First-principles data

La-Co-Zn compound LaCoZn6 in No. 123 | PBEsol (remark: not the ground state) | B0: 85 GPa
thallium manganese chloride Tl3MnCl5 in No. 140 | PBEsol | B0: 21 GPa